Calculated properties

At the r²SCAN+rVV10 level, Mn3MgSe4 in Pmn21 (temperature: 300 K) shows a cubic forces at classical thermal displacements percent of harmonic of 23, a four phonon percent of heat carrying phonons scattering of 28 and a tunnelling percent of conductivity of 3.
According to r²SCAN+U, UB4O8 in C2/c (temperature: 300 K) has a cubic forces at classical thermal displacements percent of harmonic of 10, a four phonon percent of heat carrying phonons scattering of 3 and a tunnelling percent of conductivity of 4.
According to r²SCAN, GaBiSeO6 in P-31c (temperature: 600 K) has a cubic forces at classical thermal displacements percent of harmonic of 17, a four phonon percent of heat carrying phonons scattering of 12 and a tunnelling percent of conductivity of 23.
According to r²SCAN, ordered Mg0.5Hg0.5S in I-42d (temperature: 300 K) has a cubic forces at classical thermal displacements percent of harmonic of 25, a four phonon percent of heat carrying phonons scattering of 33 and a tunnelling percent of conductivity of 13.